Within RPBE-D3(0) on r2SCAN+rVV10 geometries, O<sub>2</sub>/graphene (one molecule, free-standing sheet, one C6 ring missing, 6 rim C replaced by O) (in its physisorption well on the way in) is found to have a total spin magnetic moment of 2 μ_B.

Within hybrid DFT (HSE06), interstitial H near the interface of amorphous SiO2 on amorphous InGaZnO4 (4.0 Å into the amorphous InGaZnO4 from interface 2, bonded to 1 O at charge +1, bonded to 1 Ga at charge -1) (remark: one site in one model) is found to have a spin-only total magnetic moment of the supercell, charge state 0 of 1 μ_B, an IAO partial charge on H (charge state 0) of -0.04 e and a Hirshfeld spin population of the most spin-polarized atom, H, charge state 0 of 0.44 μ_B.